amorphous In-Ga-Zn oxide (In:Ga:Zn = 5:1:6), In atom (bonded to 5 O; to 6 O without the defect; 3.06 Å from the defect) at interstitial H (charge -1; as H on metal; nearest metals In at 1.9 Å, In at 2.1 Å, Zn at 2.7 Å, Zn at 2.9 Å and In at 3.1 Å) by r2SCAN (remark: not checked against measurements; a learned potential made the glass; usually not the lowest form at this charge; without the cell's charged background, about 0.2 eV higher per unit of positive charge; with the core hole its sign may differ) → initial-state In 1s binding-energy shift (relative to its element's mean in the defect-free film) 0.23 eV, initial-state In 1s binding-energy shift (relative to the same atom without the defect) 0.37 eV
4H-SiC(0001), with one OH on each top Si atom, reaction O-H* + AlMe3 → O-AlMe2* + CH4 (first ligand exchange), 0.98 nm² cell by transition-state theory on HSE06-D3(BJ)//r2SCAN+rVV10 with a ωB97M-V cluster correction (remark: r2SCAN+rVV10 missed its lab check on barriers; a lower path may exist; on the hexagonally stacked one of this polytype's two terraces) → log10 of the rate constant of crossing the barrier in s⁻¹ (from the adsorbed state, 300 °C) 7.6, log10 of the rate constant of crossing the barrier in s⁻¹ (from the adsorbed state, 400 °C) 8.3